First-principles data

compound	system	functional	remark	result
association complex formed by MoF5 and SiH2Cl2 in the gas phase before they exchange ligands to yield MoHF4 and SiHCl2F	2S+1 = 2	PBE0-D3(BJ)//ωB97X-D3(BJ)	not checked against measurements	enthalpy at 298 K relative to the separated reactants -27.8 kJ/mol
fluorinated m-HfO2(-111) at a coverage of 18.3 F atoms nm⁻²	F atom (bonded to C; one of 2 alike) of intact adsorbed CHF3, coverage = 0.76/nm2	r2SCAN ΔSCF on r2SCAN+rVV10 geometries	its lab check passed, but had no case like this; the surface is metastable, as it has a lower form	core-level F 1s binding energy (from the vacuum level of the adsorbate-free surface, calibrated to one measured line) 694.41 eV
H3PO4-mediated aqueous cleavage of the Hf-O bond, doped/mixed HfO2 cluster model Hf(OH)3-OZr(OH)3	1 M etchant, 3 more waters treated explicitly, bond from the metal to the incoming group forms first	ωB97M-V/SMD//B3LYP-D4	this method missed its lab check; includes the metal's uptake of water; the metal may hold too few waters; forms with a further bridge, which can be much lower, were left out	Gibbs energy of the reactant complex relative to the separated reactants (25 °C) -96.7 kJ/mol; Gibbs energy of the first transition state relative to the separated reactants (Hf-O forms, 25 °C) -89.8 kJ/mol; Gibbs energy of the first intermediate relative to the separated reactants (with the bond whole and a new group other than water on the metal, 25 °C) -149.6 kJ/mol; Gibbs energy of the second intermediate relative to the separated reactants (with the bond whole and a new group other than water on the metal, 25 °C) -108.6 kJ/mol; Gibbs energy of the third transition state relative to the separated reactants (Hf-O breaks, 25 °C) -95.5 kJ/mol; Gibbs energy of the product complex relative to the separated reactants (25 °C) -125.6 kJ/mol
4H-silicon carbide	B–Mg defect pair (B(C)–Mg(Si)), in the hh configuration (C on h, Si on h), M = 0 μB (q = +3) and 1 μB (q = +2), metastable structure at q = +2	HISS + one-dimensional multiphonon theory with HSE06 coupling	it has rearranged away from the named sites; the same atoms are lower as another defect; one charge is never the lowest (negative U); from an extrapolated curve; other routes probably dominate; such values missed their lab check badly, and real capture can be far faster	direct multiphonon capture cross-section at 300 K (electron capture at charge +3) 1.7e-21 cm²
regular In–O bond, near-interface, Al2O3 on In0.5Ga0.5As(001) with cation termination	0.5 Å into the amorphous Al2O3 from interface 1, the upper cation-terminated (001) face of In0.5Ga0.5As against Al2O3, total charge 0, reaction: among the atoms of In-O + H2, a step that breaks As-In, As-In, Ga-O, In-O and H-H and forms In-O, In-O, Ga-H and O-H	r2SCAN+rVV10	one path at one site in one model; a more direct path may be much lower; not checked against measurements	forward barrier 0.55 eV
amorphous Ga-Zn oxide (Ga:Zn = 1:2)	O atom (neighbours Zn at 1.97 Å (which has 4 O), Ga at 1.99 Å (4 O), Zn at 2.02 Å (4 O), Zn at 2.03 Å (4 O); 3.78 Å from the defect) at an O vacancy with one H 4.0 Å away (charge -1; as H on metal; the missing O was bonded to 1 Ga and 2 Zn; the metals nearest to the vacant site are Zn at 1.4 Å, Zn at 1.7 Å, Ga at 2.1 Å, Ga at 3.1 Å and Zn at 3.2 Å)	HSE06 ΔSCF on r2SCAN geometries	not checked against measurements; a learned potential made the glass; metals trap two of the electrons, and in HSE06 such forms are almost never as stable as charge +1; without the cell's charged background, about 0.2 eV higher per unit of positive charge	core-level O 1s binding-energy shift (relative to its element's mean in the defect-free film) -0.07 eV
a-InGaO (In:Ga = 1:5)	Ga atom (bonded to 4 O; 3.46 Å from the defect) at an O vacancy with one H 2.9 Å away (charge -1; as H on metal; the missing O was bonded to 4 Ga; the metals nearest to the vacant site are Ga at 1.4 Å, Ga at 1.5 Å, Ga at 2.4 Å, Ga at 3.5 Å and Ga at 3.8 Å)	r2SCAN	not checked against measurements; a learned potential made the glass; metals trap two of the electrons, and in HSE06 such forms are almost never as stable as charge +1; without the cell's charged background, about 0.2 eV higher per unit of positive charge; with the core hole its sign may differ	initial-state Ga 1s binding-energy shift (relative to its element's mean in the defect-free film) 0.05 eV; initial-state Ga 1s binding-energy shift (relative to the same atom without the defect) -0.14 eV
wurtzite gallium nitride	Cd–P defect pair (Cd(Ga)–P(N)), charge 0, spin 1/2, about Cs symmetry, nucleus: P with 3 Ga at 2.22 to 2.23 Å and 1 Cd at 2.42 Å, part of the defect and with the most spin	DD-PBE0 on HSE06 geometries	-	net spin on the atom (in its Voronoi cell) 0.477 electrons
β-Si3N4(0001) covered with NH2 (6.0 nm⁻²) and NH (6.0 nm⁻²)	band of the symmetric N-H stretch of weakly hydrogen-bonded NH2 bonded to Si (3 modes per cell) at the reacting site before the step N-H* + Ru(EtCp)(dmpd) → N-Ru(EtCp)* + Hdmpd (dmpd = 2,4-dimethylpentadienyl), simulation cell of 1.5 nm²	PBEsol	not checked against measurements; rough, from few k-points	infrared intensity (per cell, summed over both in-plane directions) 740 km/mol
saddle point for the gas-phase SiCl2(CH3)2 + HCl → SiCl3CH3 + CH4 protonolysis reaction	on the S = 0 spin surface	ωB97X-D3(BJ)	-	magnitude of the imaginary frequency 513 cm-1; Si-H distance (additional bond between the two reactants) 1.81 Å; Si-H Mayer bond order (additional bond between the two reactants) 0.17; total Hirshfeld charge on the first reactant's atoms 0.21 e
A-type lanthana	Ge–N defect pair (Ge(La)–N(O)), charge +1, spin 1/2, on the O site with 4 La at a mean 2.39 Å, about C1 symmetry, nucleus: La with 7 O at 2.40 to 2.75 Å, 4.98 Å from the atom with the most spin	PBEsol on HSE06 geometries	this charge is never the stable one; the isotropic part lacks core polarization	isotropic ¹³⁹La hyperfine coupling a 37.0 MHz; axial ¹³⁹La hyperfine coupling b (A∥ = a + 2b) 12.6 MHz
a-GaZnO (Ga:Zn = 2:1)	Zn atom (bonded to 4 O at 1.88 to 2.37 Å), melt-quench model no. 5, without defects	LAK on r2SCAN geometries	such values missed their lab check; a learned potential made the glass	quadrupole coupling C_Q of ⁶⁷Zn 39.5 MHz
α-AlF3(11-20)	ligand transfer F* + Al(CH3)3 → CH3* + AlF(CH3)2, which hands CH3 to a top Al atom (originally bonded to 5 F), cell area 1.39 nm²	HSE06-D3(BJ)//r2SCAN+rVV10	r2SCAN+rVV10 missed its lab check on barriers; a higher saddle may lie on the way; a more strongly bound state lies off this path	overall barrier (largest rise from any state to a later one, desorption included) 1.77 eV
gaseous GeMe3(OH)	name: hydroxytrimethylgermane	G0W0@ωB97X-D3(BJ)//ωB97X-D3(BJ)	-	binding energy of occupied level 7 (counted from the highest, with levels of like energy grouped) 14.5 eV; binding energy of occupied level 8 (counted from the highest, with levels of like energy grouped) 15.2 eV; binding energy of occupied level 9 (counted from the highest, with levels of like energy grouped) 17.4 eV
(10-15) twin interface of WC (WC structure)	-	PBEsol + Landauer transport	the same calculation in r2SCAN missed its lab check on pure metals' clean boundaries; a lower structure may exist	specific resistance 13.8 fΩ m²; mean electron reflection probability 78.2 %; Landauer conductance per area 0.05664 ×10¹⁵ S/m²
aqueous hydrolysis of the Si–P bond in the Si(OH)3–PH2 cluster model of P-doped Si	in pure water, 3 extra waters treated explicitly, direct reaction without adduct formation, not the most favorable pathway found	LC-ωPBE-D3(BJ)/SMD//B3LYP-D4	this method missed its lab check	Gibbs energy barrier at 25 °C (largest rise from the reactants or any minimum reached first) 102.5 kJ/mol